Simulation summary

crystal & symmetry & case & method & result & measured \\
\hline
orthorhombic YLa2C3O9F3 & Amm2 & - & r²SCAN & ρ 4.674 g cm⁻³; average distance from each atom to its closest neighbor 1.619 Å; unit cell dimension a 4.878 Å; unit-cell parameter b 12.25 Å; lattice parameter c 7.179 Å; average bond length from La to its 11 closest atoms 2.612 Å & - \\
AgAu & P4/nmm & - & GGA-PBEsol & ρ 15.06 g cm⁻³; average distance from each atom to its closest neighbor 2.859 Å; unit cell dimension a 2.893 Å; lattice parameter c 8.032 Å; average nearest-neighbor distance at the 12-coordinate Au site 2.880 Å & - \\
monoclinic V2PtS4Se2 & C2/m & - & r2SCAN+D3(BJ) & ρ 5.892 g cm⁻³; average distance from each atom to its closest neighbor 2.368 Å; unit cell dimension a 12.05 Å; unit-cell parameter b 3.109 Å; lattice parameter c 9.628 Å; conventional unit-cell parameter β 114.3 deg & - \\
trigonal Bi4SnSe7 & P-3m1 & - & r2SCAN+rVV10 & ρ 7.283 g cm⁻³; average distance from each atom to its closest neighbor 2.903 Å; unit cell dimension a 4.157 Å; lattice parameter c 22.96 Å; mean radius of the first coordination shell around the selenium site 2.971 Å & Bi4SnSe7 (trigonal): density 7.324 g/cm³ (calculated from X-ray cell) \\
Rb4BiAsSb4 & Fmm2 & - & r²SCAN & ρ 4.300 g cm⁻³; average distance from each atom to its closest neighbor 3.142 Å; unit cell dimension a 9.514 Å; unit-cell parameter b 11.04 Å; lattice parameter c 16.37 Å; mean radius of the first coordination shell around the rubidium site 3.884 Å & - \\
tetragonal InLiS2 & I4_1/amd & - & r²SCAN & ρ 4.083 g cm⁻³; average distance from each atom to its closest neighbor 2.572 Å; unit cell dimension a 5.332 Å; lattice parameter c 10.64 Å; average nearest-neighbor distance at the 5-coordinate S site 2.643 Å & InLiS2 (Pna21): density 3.52 g/cm³ (single crystal, as-grown, yellowish) \\
Ti4Zn & I4/mmm & - & r²SCAN & ρ 5.151 g cm⁻³; average distance from each atom to its closest neighbor 2.823 Å; unit cell dimension a 2.883 Å; lattice parameter c 19.92 Å; average nearest-neighbor distance at the 8-coordinate Zn site 2.784 Å & - \\
hexagonal PtSrO3 & P6_3mc & - & HSE & ρ 7.491 g cm⁻³; average distance from each atom to its closest neighbor 2.104 Å; unit cell dimension a 5.546 Å; lattice parameter c 5.504 Å; average nearest-neighbor distance at the 6-coordinate Pt site 2.010 Å & - \\
cubic ordered Sn0.375Ge0.625 & P-43m & - & r²SCAN & ρ 5.476 g cm⁻³; average distance from each atom to its closest neighbor 2.559 Å; unit cell dimension a 6.020 Å; average nearest-neighbor distance at the 4-coordinate Ge site 2.588 Å & - \\
trigonal WTiSeTe3 & P3m1 & - & r2SCAN+rVV10 & ρ 7.586 g cm⁻³; average distance from each atom to its closest neighbor 2.688 Å; unit cell dimension a 3.561 Å; lattice parameter c 13.82 Å; average nearest-neighbor distance at the 6-coordinate W site 2.658 Å & - \\
orthorhombic RuMn3Sc2Si4 & C222 & - & r²SCAN & ρ 5.162 g cm⁻³; average distance from each atom to its closest neighbor 2.469 Å; unit cell dimension a 5.376 Å; unit-cell parameter b 10.44 Å; lattice parameter c 5.369 Å; average bond length from Mn to its 4 closest atoms 2.386 Å & - \\
rock-salt ScN & Fm-3m & +3% biaxial strain in the (110) plane & r²SCAN & ρ 4.104 g cm⁻³; average distance from each atom to its closest neighbor 2.270 Å; minimum first-shell coordination distance d_min of Sc 2.270 Å; longest center-to-vertex distance in the Sc coordination polyhedron 2.317 Å; strain perpendicular to the (110) plane -1.171 % & unstrained ScN (B1, Fm-3m): density 4.21 g/cm³ \\
orthorhombic TiZnCu2S2Se2 & Fmm2 & - & r²SCAN & ρ 4.727 g cm⁻³; average distance from each atom to its closest neighbor 2.320 Å; unit cell dimension a 7.745 Å; unit-cell parameter b 7.768 Å; lattice parameter c 10.80 Å; average nearest-neighbor distance at the 4-coordinate Ti site 2.359 Å & - \\
tetragonal AsOBr & P4/nmm & - & r2SCAN+D3(BJ) & ρ 5.404 g cm⁻³; average distance from each atom to its closest neighbor 2.389 Å; unit cell dimension a 3.567 Å; lattice parameter c 8.249 Å; average nearest-neighbor distance at the 4-coordinate As site 2.101 Å & - \\
TaTiW & Imma & - & r²SCAN & ρ 13.45 g cm⁻³; average distance from each atom to its closest neighbor 2.751 Å; unit cell dimension a 5.166 Å; unit-cell parameter b 5.328 Å; lattice parameter c 7.406 Å; average nearest-neighbor distance at the 16-coordinate Ta site 3.109 Å & - \\
K2CdZrO4 & I-4 & - & r²SCAN & ρ 3.862 g cm⁻³; average distance from each atom to its closest neighbor 2.186 Å; unit cell dimension a 6.012 Å; lattice parameter c 8.228 Å; average nearest-neighbor distance at the 4-coordinate Zr site 1.974 Å & - \\
tetragonal Au3Sc2Ca & P4/mmm & - & r²SCAN & ρ 9.655 g cm⁻³; average distance from each atom to its closest neighbor 2.922 Å; unit cell dimension a 3.445 Å; lattice parameter c 10.45 Å; average nearest-neighbor distance at the 8-coordinate Sc site 2.903 Å & - \\
tetragonal Pt8Sc & I4/mmm & - & r²SCAN & ρ 19.13 g cm⁻³; average distance from each atom to its closest neighbor 2.774 Å; unit cell dimension a 8.394 Å; lattice parameter c 3.956 Å; average nearest-neighbor distance at the 12-coordinate Sc site 2.781 Å & - \\
cubic Cd8Pt3Cu & Pm-3m & - & r²SCAN & ρ 10.07 g cm⁻³; average distance from each atom to its closest neighbor 2.722 Å; unit cell dimension a 6.343 Å; average bond length from Pt to its 8 closest atoms 2.760 Å; average bond length from Cu to its 8 closest atoms 2.709 Å & - \\
orthorhombic RuPt5Ge2Si & Amm2 & - & GGA-PBEsol & ρ 15.48 g cm⁻³; average distance from each atom to its closest neighbor 2.457 Å; unit cell dimension a 3.675 Å; unit-cell parameter b 10.40 Å; lattice parameter c 7.015 Å; average nearest-neighbor distance at the 11-coordinate Ru site 2.764 Å & - \\
monoclinic AlZrHf & Pm & - & r²SCAN & ρ 7.949 g cm⁻³; average distance from each atom to its closest neighbor 2.974 Å; average bond length from Zr to its 12 closest atoms 3.097 Å; average bond length from Hf to its 12 closest atoms 3.120 Å & - \\
KRb3SeTe & R3m & - & r²SCAN & ρ 2.992 g cm⁻³; average distance from each atom to its closest neighbor 3.489 Å; unit cell dimension a 5.815 Å; lattice parameter c 28.55 Å; average bond length from Rb to its 4 closest atoms 3.571 Å; average bond length from K to its 4 closest atoms 3.547 Å & - \\
monoclinic MgSe & P2_1/m & pressure: 1.5 GPa & GGA-PBEsol & ρ 3.791 g cm⁻³; average distance from each atom to its closest neighbor 2.537 Å; mean radius of the first coordination shell around the magnesium site 2.668 Å & MgSe (phase not stated) at ambient pressure: density 4.21 g/cm³ \\
trigonal Ga3Ti2Hf & P-3m1 & - & r²SCAN & ρ 8.028 g cm⁻³; average distance from each atom to its closest neighbor 2.689 Å; unit cell dimension a 4.582 Å; lattice parameter c 5.499 Å; mean radius of the first coordination shell around the gallium site 2.987 Å & - \\
NbNi2Cu & I4/mmm & - & r²SCAN & ρ 9.157 g cm⁻³; average distance from each atom to its closest neighbor 2.581 Å; unit cell dimension a 3.730 Å; lattice parameter c 7.137 Å; average nearest-neighbor distance at the 12-coordinate Nb site 2.600 Å & - \\
ZnSiSe3 & R-3 & - & r2SCAN+D3(BJ) & ρ 5.154 g cm⁻³; average distance from each atom to its closest neighbor 2.386 Å; unit cell dimension a 6.296 Å; lattice parameter c 18.60 Å; average bond length from Si to its 6 closest atoms 2.467 Å & - \\
monoclinic AuAgBr3Cl & Cc & - & r2SCAN+D3(BJ) & ρ 5.936 g cm⁻³; average distance from each atom to its closest neighbor 2.462 Å; unit cell dimension a 13.09 Å; unit-cell parameter b 4.134 Å; lattice parameter c 13.51 Å; conventional unit-cell parameter β 117.4 deg & - \\
cubic Ir7Ti & Fm-3m & -2% biaxial strain parallel to (001) & r²SCAN & ρ 20.83 g cm⁻³; average distance from each atom to its closest neighbor 2.665 Å; minimum first-shell coordination distance d_min of Ir 2.665 Å; longest center-to-vertex distance in the Ir coordination polyhedron 2.715 Å; strain perpendicular to the (001) plane 1.626 % & - \\
hexagonal CoVSi & P-62m & - & r²SCAN & ρ 6.416 g cm⁻³; average distance from each atom to its closest neighbor 2.345 Å; unit cell dimension a 5.901 Å; lattice parameter c 3.552 Å; average nearest-neighbor distance at the 15-coordinate V site 2.748 Å & - \\
PbHg2MgTeS3 & P1 & - & GGA-PBEsol & ρ 6.461 g cm⁻³; average distance from each atom to its closest neighbor 2.538 Å; unit cell dimension a 5.995 Å; unit-cell parameter b 6.003 Å; lattice parameter c 7.036 Å; average bond length from Te to its 4 closest atoms 2.861 Å & - \\
rhombohedral YLiSe2 & R-3m & - & GGA-PBEsol & ρ 4.738 g cm⁻³; average distance from each atom to its closest neighbor 2.804 Å; unit cell dimension a 4.010 Å; lattice parameter c 19.16 Å; average nearest-neighbor distance at the 6-coordinate Se site 2.812 Å & - \\
LaAlSn & P-6m2 & - & GGA-PBEsol & ρ 6.125 g cm⁻³; average distance from each atom to its closest neighbor 2.891 Å; unit cell dimension a 4.572 Å; lattice parameter c 4.262 Å; average nearest-neighbor distance at the 3-coordinate Sn site 2.640 Å & - \\